Computed values

rVV10 run on AuAlSeS in Pma2 finished: average volume per atom = 24 Å^3/atom
HSE06 hybrid DFT run on zinc-blende indium mononitride, (110)-plane biaxial strain: -4.5% finished: calculated energy band gap = 0.5 eV; vs observed: unstrained InN (zincblende, F-43m): band gap = 0.61 eV (direct)
DFT-LDA run on InCuAgSc in F-43m, cubic finished: electronic density of states near the Fermi level (within about 0.2 eV) = 0.392 states/eV per atom, average electron speed at the Fermi level = 5.963 10⁵ m/s
GAM run on Ga2BaH6 in R3m, rhombohedral (remark: doubtful) finished: hole effective mass (harmonic mean over directions) = 1.177 m0